Computed values

MnP-type PtGe [Pnma] (+1% axial strain in the [010] direction) was studied in r²SCAN+rVV10, where its mean density of states in a window of roughly ±0.2 eV centred on E_F equals 0.252 states/eV per atom.

orthorhombic Ru3Co5 [Pmm2] was studied in PBEsol, where its mean density of states in a window of roughly ±0.2 eV centred on E_F equals 1.144 states/eV per atom, its spin polarisation near the Fermi level equals -8.67 % and its highest spin magnetic moment among all atomic sites equals 1.720 Bohr magnetons.